r2SCAN+rVV10 predicts that GaN, layered hexagonal, buckling suppressed by constraint, cation-site dopants Mg (8.33%) and Ge (8.33%) (σ = 0, single SQS configuration, Ga40Mg4Ge4N48) (remark: not checked against measurements) has an a lattice parameter of 3.321 Å and a lattice parameter c of 4.632 Å.

r²SCAN gives layered hexagonal (held flat) AlN with Mg on 18.8% of the cation sites and compensating vacancies on 6.25% of the N sites (stress-free, one quasi-random Al39Mg9N45 cell) (remark: not checked against measurements) an a lattice parameter of 3.358 Å and a lattice parameter c of 4.172 Å.

HSE06 gives polar orthorhombic (Pca21) HfO2 with La on 3.12% of the cation sites and V on 3.12% of the cation sites (σ = 0, single SQS configuration, Hf30LaVO64) (remark: not checked against measurements) an a lattice parameter of 5.293 Å, a b-axis lattice constant of 5.047 Å and a lattice parameter c of 5.081 Å.

r2SCAN+rVV10 predicts that ZB ZnO containing 4.17% lithium and 4.17% aluminum (cation basis) (σ = 0, single SQS configuration, Zn44Li2Al2O48) (remark: not checked against measurements) has an a lattice parameter of 4.522 Å.

PBEsol gives a perovskite cell of 8 SrTiO3 units with co-substitution of 4 Sr by Na and 4 Ti by Nb (single stress-free SQS cell, P1, axes apc ≤ bpc ≤ cpc) (remark: not checked against measurements) a unit cell parameter a of 3.870 Å, a b-axis length of 3.913 Å, a c of 3.942 Å and a V per formula unit of 59.69 Å^3.

PBEsol predicts that GaN, layered hexagonal, buckling suppressed by constraint, cation-site dopants Zn (16.7%) and Hf (16.7%) (in-plane cell vectors of the wurtzite phase's (0001) plane scaled by 0% biaxial strain, one special quasi-random Ga32Zn8Hf8N48 cell) (remark: not checked against measurements) has an a lattice parameter of 3.261 Å and a lattice parameter c of 5.009 Å.

r²SCAN gives GaN, layered hexagonal, buckling suppressed by constraint, cation-site dopants Be (12.5%) and Hf (12.5%) (σ = 0, single SQS configuration, Ga36Be6Hf6N48) (remark: not checked against measurements) an a lattice parameter of 3.305 Å and a lattice parameter c of 4.773 Å.

PBEsol gives rock salt-type GaN:Li,P (4.17% Li, 4.17% P, relative to all cations) (σ = 0, single SQS configuration, Ga44Li2P2N48) (remark: not checked against measurements) an a lattice parameter of 4.225 Å.

r2SCAN+rVV10 predicts that a rutile TiO2 supercell (8 formula units) containing 1 interstitial H plus 1 Al substituting for Ti (lowest-energy configuration found, (101) film coherently strained to IrO2, space group P1, ideal rutile axes) (remark: not checked against measurements; for one orientation of the dopants; the film keeps a shear from its dopants' order) has a unit cell parameter a of 4.679 Å, a b-axis length of 4.417 Å and a c of 2.949 Å.

r2SCAN+rVV10 predicts that ZB AlN containing 12.5% zinc and 12.5% tin (cation basis) (σ = 0, single SQS configuration, Al36Zn6Sn6N48) (remark: not checked against measurements) has an a lattice parameter of 4.459 Å.

PBEsol predicts that zinc blende GaN with Mg on 8.33% of the cation sites and Sn on 8.33% of the cation sites (stress-free, one quasi-random Ga40Mg4Sn4N48 cell) (remark: not checked against measurements) has an a lattice parameter of 4.551 Å.

r2SCAN+rVV10 gives K-site-substituted KTaO3 in the perovskite structure (4 Na per 8 f.u.) (1 SQS, SG Pmm2, stress = 0, pseudocubic a ≤ b ≤ c) (remark: not checked against measurements; functionals give different space groups) a unit cell parameter a of 3.947 Å, a b-axis length of 3.948 Å, a c of 3.952 Å, a V per formula unit of 61.57 Å^3 and a mean octahedron–anion–octahedron bond angle of 170.0 degrees.

LDA gives BaZrO3 (perovskite, 8 f.u.) with Y-for-Zr substitution (×1) and interstitial H (×1) (lowest-energy configuration found, zero stress, space group P1, pseudocubic axes with a ≤ b ≤ c) (remark: not checked against measurements) a unit cell parameter a of 4.147 Å, a b-axis length of 4.170 Å, a c of 4.189 Å, a V per formula unit of 72.43 Å^3, a mean octahedron–anion–octahedron bond angle of 167.3 degrees and a largest deviation of α, β or γ from 90° of 0.5 degrees.

LDA gives layered hexagonal (held flat) GaN with Mg on 16.7% of the cation sites and Zr on 16.7% of the cation sites (clamped to the wurtzite phase's (0001) plane at 0% biaxial strain, one quasi-random Ga32Mg8Zr8N48 cell) (remark: not checked against measurements) an a lattice parameter of 3.260 Å and a lattice parameter c of 4.840 Å.

r²SCAN gives ZnO with 25% cation-site Be doping in the layered-hexagonal (h-BN-type) phase, layers held planar (in-plane cell vectors of the wurtzite phase's (0001) plane scaled by +3% biaxial strain, one special quasi-random Zn36Be12O48 cell) (remark: not checked against measurements) an a lattice parameter of 3.190 Å and a lattice parameter c of 4.740 Å.

r2SCAN+rVV10 gives rock salt-type Al0.75Sc0.25N:Mg,Zr (8.33% Mg, 8.33% Zr, relative to all cations) (σ = 0, single SQS configuration, Al28Sc12Zr4Mg4N48) (remark: not checked against measurements) an a lattice parameter of 4.251 Å.

r²SCAN gives rock salt-type ZnO:Na,Al (4.17% Na, 4.17% Al, relative to all cations) (σ = 0, single SQS configuration, Zn44Na2Al2O48) (remark: not checked against measurements) an a lattice parameter of 4.266 Å.

r2SCAN+rVV10 predicts that rock salt-type AlN:Mg,Ge (25% Mg, 25% Ge, relative to all cations) (σ = 0, single SQS configuration, Al24Mg12Ge12N48) (remark: not checked against measurements) has an a lattice parameter of 4.130 Å.

r2SCAN+rVV10 gives the polar Pca2₁ phase of Hf0.5Zr0.5O2 doped with N on 3.12% of anion sites and compensated by vacancies on 1.56% of O sites ((111) growth plane, -2% biaxial strain, disorder represented by a single quasi-random Hf16Zr16O61N2 supercell) (remark: not checked against measurements) an a lattice parameter of 5.207 Å, a b-axis lattice constant of 5.009 Å and a lattice parameter c of 5.054 Å.

LDA gives rs-MgO (16-f.u. supercell, 4 Mg replaced with Cd) (single stress-free SQS cell, P1, axes apc ≤ bpc ≤ cpc) (remark: not checked against measurements) a unit cell parameter a of 4.307 Å, a b-axis length of 4.307 Å, a c of 4.315 Å, a V per formula unit of 20.01 Å^3 and a largest deviation of α, β or γ from 90° of 0.4 degrees.

LDA predicts that wurtzite ZnO doped with Zr (2.08% of cation sites), charge-compensated by cation vacancies (2.08% of cation sites) (σ = 0, single SQS configuration, Zn46ZrO48) (remark: not checked against measurements) has an a lattice parameter of 3.207 Å and a lattice parameter c of 5.094 Å.

PBEsol gives wurtzite GaN with Ca on 8.33% of the cation sites and Nb on 4.17% of the cation sites (stress-free, one quasi-random Ga42Ca4Nb2N48 cell) (remark: not checked against measurements) an a lattice parameter of 3.244 Å and a lattice parameter c of 5.230 Å.

r2SCAN+rVV10 predicts that a perovskite BaZrO3 supercell of 8 formula units with 1 Zr replaced by Y and another 1 by Nb (lowest-energy config. found, stress = 0, SG P4/m, pseudocubic a ≤ b ≤ c) (remark: not checked against measurements) has a unit cell parameter a of 4.192 Å, a b-axis length of 4.192 Å, a c of 4.212 Å, a V per formula unit of 74.02 Å^3 and a mean octahedron–anion–octahedron bond angle of 173.5 degrees.

r²SCAN gives polar orthorhombic (Pca21) HfO2 with La on 6.25% of the cation sites and V on 6.25% of the cation sites (σ = 0, single SQS configuration, Hf28La2V2O64) (remark: not checked against measurements) an a lattice parameter of 5.314 Å, a b-axis lattice constant of 5.058 Å and a lattice parameter c of 5.099 Å.

r2SCAN+rVV10 gives NaCl-type Zn0.67Mg0.33O with Si on 4.17% of cation sites, compensated by 4.17% cation-site vacancies (σ = 0, single SQS configuration, Zn28Mg16Si2O48) (remark: not checked against measurements) an a lattice parameter of 4.217 Å.

PBEsol predicts that layered hexagonal (held flat) Al0.67Sc0.33N with Zn on 4.17% of the cation sites and O on 4.17% of the anion sites (stress-free, one quasi-random Al30Sc16Zn2N46O2 cell) (remark: not checked against measurements) has an a lattice parameter of 3.432 Å and a lattice parameter c of 4.300 Å.

PBEsol predicts that polar orthorhombic (Pca21) ZrO2 with Sr on 3.12% of the cation sites and Nb on 6.25% of the cation sites (stress-free, one quasi-random Zr29Nb2SrO64 cell) (remark: not checked against measurements) has an a lattice parameter of 5.265 Å, a b-axis lattice constant of 5.056 Å and a lattice parameter c of 5.080 Å.

PBEsol gives layered hexagonal (flat-constrained) AlN anion-doped with O on 6.25% of anion sites and charge-compensated by vacancies on 2.08% of cation sites (clamped to the wurtzite phase's (0001) plane at 0% biaxial strain, Al47N45O3 cell) (remark: not checked against measurements) an a lattice parameter of 3.114 Å and a lattice parameter c of 4.385 Å.

PBEsol gives GaN, layered hexagonal, buckling suppressed by constraint, cation-site dopants Zn (16.7%) and Si (16.7%) (in-plane cell vectors of the wurtzite phase's (0001) plane scaled by +2% biaxial strain, one special quasi-random Ga32Zn8Si8N48 cell) (remark: not checked against measurements) an a lattice parameter of 3.216 Å and a lattice parameter c of 4.813 Å.

r2SCAN+rVV10 gives perovskite BaTiO3 with 6 Y for Ba and 6 Al for Ti in 8 formula units (one quasi-random cell, stress-free, space group Cc, pseudocubic axes a ≤ b ≤ c) (remark: not checked against measurements) a unit cell parameter a of 3.748 Å, a b-axis length of 3.780 Å, a c of 3.780 Å and a V per formula unit of 53.56 Å^3.

r2SCAN+rVV10 gives zinc blende AlN with C on 2.08% of the anion sites and O on 2.08% of the anion sites (stress-free, Al48CN46O cell) (remark: not checked against measurements) an a lattice parameter of 4.370 Å.

PBEsol predicts that zinc blende Zn0.67Mg0.33O with Sn on 4.17% of the cation sites and compensating vacancies on 4.17% of the cation sites (stress-free, one quasi-random Zn28Mg16Sn2O48 cell) (remark: not checked against measurements) has an a lattice parameter of 4.582 Å.